Computed values

Q: What does PBEsol+DMFT give for CoNiAgCu [Pmm2] (under uniaxial strain of +1% in the [001] direction, other dimensions fixed)?
A: The largest long-lived d-shell local moment in the paramagnetic state is 1.389 μB, the largest instantaneous d-shell moment m_inst is 1.764 μB and the m*/m_band is 4.247.

Task: estimate the SevenNet-l3i5 (machine-learned potential) result for Mo₂Co₅Ir [Amm2].
Answer: enthalpy of formation -0.11 eV/atom

Task: estimate the vdW-DF3-opt1 result for Mo₂Pd₂GeSi [Pmc2₁].
Answer: average DOS within approximately ±0.4 eV of the Fermi level 0.768 states/eV per atom

Task: estimate the PET-MAD-S 1.6 (machine-learned potential) result for La3RuGa [Fmmm].
Answer: bulk modulus B0 58 GPa

Q: What does PET-OMat-S (machine-learned potential) give for Hf₃NbN₄ [Fmmm]?
A: The volume is 11.5 Å³ per atom.

Q: What does PBEsol+DMFT give for Fe₄PtCo₃ [C2/m]?
A: The calculated band gap is 0.00 eV.

Q: What does r²SCAN give for Co₅Au [Cmmm]?
A: The calculated band gap is 0.00 eV.

Task: estimate the PBEsol result for SrPdP₆ [C2/m].
Answer: volume 20.5 Å³ per atom

Task: estimate the HSE12s result for Ti2Co2SiGe [Pmc21] (Pmc21 order with 67% unlike pairs).
Answer: average DOS within approximately ±0.4 eV of the Fermi level 0.473 states/eV per atom

Task: estimate the HSE06 result for SrCu2SiS4 [P-42c] (at 4.5 GPa).
Answer: calculated band gap 2.11 eV
Experiment gives SrCu2SiS4 (trigonal) at ambient pressure a band gap of 3.4 eV.

Q: What does PBEsol give for ordered MnAl₀.₅Ga₀.₅ [P4/mmm]?
A: The enthalpy of formation is -0.15 eV/atom.

Q: What does PET-OMAD-S (machine-learned potential) give for Zr3GeP [Cmcm]?
A: The lowest zone-center optical phonon frequency (negative if imaginary) is 81.42 1/cm.